Cu$_{4}$PdSb (space group #216), under 8 GPa pressure by OFR2 => electronic density of states near the Fermi level (within about 0.2 eV) 0.379 states/eV per atom
AlAsSeSi (space group #156), uniaxially strained by -1% along [11$\bar{2}$0] by HISS+SOC => calculated E$_{g}$ (direct) 2.994 eV
CoIrSb$_{2}$Te$_{2}$ (space group #4) by r²SCAN => atomic volume 21.4 Å3/atom
NiV$_{4}$ (space group #12), +3% (001) biaxial strain, out-of-plane dimension fixed by PBEsol => electronic density of states near the Fermi level (within about 0.2 eV) 1.129 states/eV per atom, energy relative to the unstrained structure 29.23 meV atom⁻¹, average of the two in-plane principal stresses (tension taken as positive) 11.96 GPa